DFT results

V_O with NH added near the interface of m-HfO2(001) on a-SiO2, 0.2 Å into the monoclinic HfO2 from interface 1; TASK (remark: one site in one model; a metastable level in HSE06; the same calculation in HSE06 missed its lab check); Et − EV (+1/0, m-HfO2) 0.06 eV